First-principles data

La₂Y₂PtCu₃ (No. 25), Pmm2 ordered phase, 25% dissimilar pairs
functional: HSE06
remark: doubtful: it includes the strain energy of another functional's geometry
energy measured from that of the Pmm2 ordering with an unlike-pair fraction of 75%: 2.004 meV per atom